Simulation summary

SiGeS2 (Cm) by r2SCAN+D3(BJ) => mixing enthalpy with respect to Cmc21 SiS and Cmc21 GeS 10.05 meV per atom